- tetragonal strontium cobalt tungstate (space group I4/m, #87), (100) surface plane, 8.3 Å film: GGA-PBEsol (remark: not the ground state) DOS near E$_{F}$ (about ±0.2 eV) 0.283 states/eV per atom, spin polarization near the Fermi level -98.82 %, largest local spin magnetic moment μ$_{spin}$ 2.416 μB
- Li4NbFe3O12 (space group P2), neutral Fe vacancy (site 2 of 3), 40-atom cell: GGA-PBEsol (remark: not the ground state; doubtful: the moment doesn't fit the electron count, so bands are partly filled on this k-mesh) net spin magnetic moment per cell 17.66 μB, largest local spin magnetic moment μ$_{spin}$ 2.048 μB